Calculated properties

With r²SCAN+rVV10, we obtain for AgBS2 (I-42d) a theoretical VBM–CBM gap of 2.3 eV.

Measurements on B2O3 (P3121) find a band gap of 9.0 eV (α, hexagonal). Calculations on alpha-B2O3 (P3121) with PBE0 yield a theoretical VBM–CBM gap of 9.2 eV.

With hybrid DFT (HSE06), we obtain for IrY14Na2O14I14Br5 (P-1) a theoretical VBM–CBM gap of 2.4 eV.

Calculations on Si3As2H6 (I213) with DD-RSH-CAM with spin-orbit coupling yield a theoretical VBM–CBM gap of 6.6 eV.

Calculations on FeBeZnRb2Te4 (I222) with r²SCAN+rVV10 yield a theoretical VBM–CBM gap of 0.6 eV.

Calculations on TlCsTe (P21/m) with hybrid DFT (HSE06) yield a theoretical VBM–CBM gap of 1.9 eV.

In experiments on Sn2Tl2S5 (C2/c), the band gap is 1.17 eV. With hybrid DFT (HSE06), we obtain for Sn2Tl2S5 (C2/c) a theoretical VBM–CBM gap of 2.1 eV.

Calculations on ErTi31C31H (C2/m) with DFT (r2SCAN) (remark: 4f levels left out) yield a theoretical VBM–CBM gap of 0.0 eV.

With r²SCANh, we obtain for AgAuSe (C2/m) a theoretical VBM–CBM gap of 0.9 eV.

When CdO (Fm-3m) is measured, the optical gap is 2.5 eV (direct). Calculations on CdO (Fm-3m) with hybrid DFT (HSE06) yield a theoretical VBM–CBM gap of 0.9 eV.

Calculations on Pa2BaP4 (I-42d) with DFT (PBEsol) yield a theoretical VBM–CBM gap of 0.0 eV.

As measured, Zn3N2 (anti-bixbyite, Ia-3) has an optical gap of 1.49 eV (direct; sputtered polycrystalline film with about 5 at.% oxygen, Tauc plot). With DFT (r2SCAN), we obtain for Zn3N2 (R-3m) a theoretical VBM–CBM gap of 0.0 eV.

Calculations on BiLiSe2 (R-3m) with r²SCAN+rVV10 yield a theoretical VBM–CBM gap of 1.3 eV.

With hybrid DFT (HSE06), we obtain for Ti3O3N2 (Amm2) a theoretical VBM–CBM gap of 2.9 eV.

Calculations on LiSr2Zn2GaN4 (P21/m) with DD-RSH-CAM with spin-orbit coupling yield a theoretical VBM–CBM gap of 2.6 eV.

Calculations on LiCaCd3InO6 (C2) with DFT (r2SCAN) yield a theoretical VBM–CBM gap of 1.7 eV.